First-principles data

With DFT (r2SCAN), we obtain for CuNiW2 [P1] (remark: the magnetic order is undecided) a net magnetization of 0.0 μ_B/atom.
Calculations on Bi2O3 [Ia-3] with r²SCAN+rVV10 yield a net magnetization of 0.0 μ_B/atom.
With DFT (r2SCAN), we obtain for TiNbMn4 [P63mc] a net magnetization of 0.0 μ_B/atom.
With DFT (r2SCAN), we obtain for Fe4MnN5 [Imm2] a net magnetization of 0.0 μ_B/atom.
With DFT (r2SCAN), we obtain for Fe13Zr2O20 [I-4] a net magnetization of 0.8 μ_B/atom.
With r²SCAN+U, we obtain for YFeSc2O6 [P63/mmc] a net magnetization of 0.0 μ_B/atom.
With DFT (r2SCAN), we obtain for Au2MoO6 [P42/mnm] a net magnetization of 0.0 μ_B/atom.
With DFT (r2SCAN), we obtain for SnAlNi3 [C2/m] a net magnetization of 0.0 μ_B/atom.
With DFT (r2SCAN), we obtain for SnCaSb2S6 [C2/c] a net magnetization of 0.0 μ_B/atom.
With DFT (r2SCAN), we obtain for Zn4Co2Lu [I4/mmm] a net magnetization of 0.0 μ_B/atom.
Calculations on Ru2ZrO7 [Cmmm] with r²SCAN+rVV10 yield a net magnetization of 0.0 μ_B/atom.
Calculations on Cd2TeSe [P-4m2] with r²SCAN+rVV10 yield a net magnetization of 0.0 μ_B/atom.
Calculations on Au2Mn2Te [Cmcm] with r²SCAN+rVV10 yield a net magnetization of 0.0 μ_B/atom.
With DFT (r2SCAN), we obtain for NbAcO4 [I41/a] a net magnetization of 0.0 μ_B/atom.
Calculations on PtRh5Co4 [P-3m1] with DFT (r2SCAN) (remark: the magnetic order is undecided) yield a net magnetization of 0.8 μ_B/atom.
Calculations on MgZnNiPtS4 [Pmm2] with r²SCAN+rVV10 yield a net magnetization of 0.0 μ_B/atom.
Calculations on Cu3LaO6 [P-3m1] with DFT (r2SCAN) yield a net magnetization of 0.0 μ_B/atom.
Calculations on IrSc2O5 [C2/c] with hybrid DFT (HSE06) yield a net magnetization of 0.0 μ_B/atom.
With r²SCAN+rVV10, we obtain for AsTeCl [F-43m] a net magnetization of 0.0 μ_B/atom.
Calculations on Cu2O5Se [C2/c] with r²SCAN+U+rVV10 yield a net magnetization of 0.0 μ_B/atom.
Calculations on SnCr2Te5 [C2/m] with r²SCAN+rVV10 (remark: the magnetic order is undecided) yield a net magnetization of 0.0 μ_B/atom.
With DFT (r2SCAN), we obtain for CaNF [C2/m] a net magnetization of 0.0 μ_B/atom.
Calculations on MoSc2N4 [Pnma] with DFT (r2SCAN) yield a net magnetization of 0.0 μ_B/atom.
With DFT (r2SCAN), we obtain for Sc2TiSi3 [Cmcm] a net magnetization of 0.0 μ_B/atom.
With r²SCAN+U, we obtain for AlInNi2O5 [Cmcm] a net magnetization of 0.0 μ_B/atom.
Calculations on RuAu2O5 [Amm2] with DFT (r2SCAN) yield a net magnetization of 0.0 μ_B/atom.
Calculations on AgGeSiTe4 [P4/nmm] with r²SCAN+rVV10 yield a net magnetization of 0.0 μ_B/atom.
With r²SCAN+rVV10, we obtain for MgSmBa2N3 [C2/m] (remark: 4f moments left out) a net magnetization of 0.0 μ_B/atom.
With DFT (r2SCAN), we obtain for Ti2La3N6 [I4/mmm] a net magnetization of 0.0 μ_B/atom.
With DFT (r2SCAN), we obtain for Al2GaFe3 [C2/m] a net magnetization of 0.0 μ_B/atom.
With r²SCAN+rVV10, we obtain for PtBeSe3 [C2/m] a net magnetization of 0.0 μ_B/atom.
With r²SCAN+rVV10, we obtain for Mg2VSe4F [P21/m] (remark: the magnetic order is undecided) a net magnetization of 0.0 μ_B/atom.